{"compound": "clean TiN(100)", "system": "reaction Ru(EtCp)(NC4H4) → C11H12NRu* + H* (by C-H scission, on the surface's metal atoms; Ru(EtCp)(NC4H4) = (ethylcyclopentadienyl)(pyrrolyl)ruthenium) at a full inhibitor layer of aniline (bound by aniline → C6H6N* + ½ H2; 4.5 per nm²), less one molecule per cell,, supercell area of 1.78 nm²", "method": "rev-vdW-DF2//r2SCAN+rVV10", "remark": "not checked against measurements; other bonds change too", "final-state energy with products adsorbed, relative to reactants at infinite separation [eV]": 0.36}